Simulation summary

revPBE run on Eu (Im3̄m, #229) finished: compressional wave velocity v_p = 2.03 km s⁻¹, transverse sound velocity v_t = 1.16 km s⁻¹, T_Debye = 98.0 K [expt.: Eu (bcc, Im-3m): Debye temperature 127 K (0 K)]
PBE+D3 run on delta′-LiAl₃ (Pm3̄m, #221) finished: enthalpy of formation = -0.10 eV per atom
r2SCAN+D4 run on KGaSnSe₄ (I222, #23) finished: enthalpy of formation = -0.83 eV per atom
MS2 run on K₄Ge(P₂S₆)₂ (C2/c, #15) finished: enthalpy of formation = -0.75 eV per atom